Calculated properties

Q: What does r2SCAN give for trigonal Ta3Pt3WSe6S8 [P312]?
A: The E_f is -0.8 eV/atom.

Task: estimate the r²SCAN+rVV10 result for SnP2O7 [P-1].
Answer: E_f -2.3 eV/atom

Task: estimate the r²SCAN+rVV10 result for Li2TlCa4InO8 [P4mm].
Answer: E_f -2.4 eV/atom

Q: What does r2SCAN give for monoclinic TiPd4Zn3 intermetallic [P21/m]?
A: The E_f is -0.6 eV/atom.

Task: estimate the r2SCAN result for rhombohedral hafnium gallium carbide Hf4GaC3 [R-3m].
Answer: E_f -1.0 eV/atom

Task: estimate the r2SCAN result for monoclinic rubidium scandium sulfide Rb3Sc8S12 [C2/m].
Answer: E_f -2.1 eV/atom

Q: What does r2SCAN give for monoclinic barium molybdenum oxide Ba3MoO6 [P21/c]?
A: The E_f is -2.8 eV/atom.

Q: What does r²SCAN+U give for monoclinic LiCoP2O7 [C2]?
A: The E_f is -2.2 eV/atom.

Task: estimate the r2SCAN result for orthorhombic ScHf2CN2 [Pmma].
Answer: E_f -1.8 eV/atom

Q: What does PBEsol give for orthorhombic strontium neodymium oxide SrNd2O4 [Cmcm]?
A: The E_f is -3.2 eV/atom.

Q: What does r2SCAN give for rhombohedral magnesium zinc palladium oxide Mg3Zn3PdO8 [R-3m]?
A: The E_f is -1.9 eV/atom.

Task: estimate the r²SCAN+rVV10 result for GdBi7In8S24 [Cm].
Answer: E_f -0.7 eV/atom

Q: What does r2SCAN give for tetragonal calcium rhenium oxide Ca9ReO9 [P4/nmm]?
A: The E_f is -3.0 eV/atom.

Task: estimate the r2SCAN result for Mo6Os7Ir2N3 [Cm].
Answer: E_f -0.2 eV/atom

Task: estimate the r2SCAN result for orthorhombic silver niobium selenide AgNb2Se4 [Cmce].
Answer: E_f -0.8 eV/atom

Q: What does r²SCAN+rVV10 give for BaRhPdBi2 [P21/m]?
A: The E_f is -0.6 eV/atom.

Task: estimate the r²SCAN+rVV10 result for orthorhombic SbAs3O6 [P212121].
Answer: E_f -1.3 eV/atom

Q: What does r²SCAN+rVV10 give for Cs2MgS2 [P-4m2] (no spin)?
A: The E_f is -1.3 eV/atom.

Q: What does r2SCAN give for monoclinic HeLa2Ru4P4 [Pm] (no spin)?
A: The E_f is -0.9 eV/atom.

Q: What does r²SCAN+rVV10 give for orthorhombic ordered Na0.5Li0.5AcOTe [Pccm]?
A: The E_f is -2.5 eV/atom.

Measurements on CaSiF6 (tetragonal) find a formation enthalpy of -2824 kJ/mol (298.15 K).
Task: estimate the r2SCAN result for trigonal CaSiF6 [P-31c].
Answer: E_f -3.8 eV/atom

Task: estimate the r²SCAN+rVV10 result for tetragonal Li3Rh4AgCd4Sn4 [P-42m].
Answer: E_f -0.3 eV/atom

Q: What does r²SCAN+U give for tetragonal K2VO(P2O7) [P4bm]?
A: The E_f is -2.6 eV/atom.

Task: estimate the r²SCAN+rVV10 result for tetragonal Al2CS [I-42d].
Answer: E_f -0.7 eV/atom

Task: estimate the r²SCAN+rVV10 result for tetragonal potassium silver magnesium telluride KAgMgTe2 [I-4m2].
Answer: E_f -0.9 eV/atom

Q: What does r²SCAN+rVV10 give for Mg5Bi2Te2 [P-3m1]?
A: The E_f is -0.6 eV/atom.

Q: What does r²SCAN+rVV10 give for monoclinic cadmium indium selenide Cd2In2Se5 [C2]?
A: The E_f is -0.7 eV/atom.

Q: What does r2SCAN give for tetragonal thallium zirconium telluride TlZr3Te2 [P4/mmm]?
A: The E_f is -0.6 eV/atom.

Task: estimate the r²SCAN+rVV10 result for monoclinic Ge31MoAsTe7Se24 [Cm].
Answer: E_f -0.1 eV/atom

Q: What does r2SCAN give for orthorhombic Ti4Ni3Pd9 intermetallic [Amm2]?
A: The E_f is -0.6 eV/atom.

Q: What does r2SCAN give for orthorhombic TiTaFe4Al2H [Pmmm]?
A: The E_f is -0.2 eV/atom.

Q: What does r²SCAN+rVV10 give for tetragonal cesium rubidium palladium germanide CsRbPdGe2 [P42/mcm]?
A: The E_f is -0.1 eV/atom.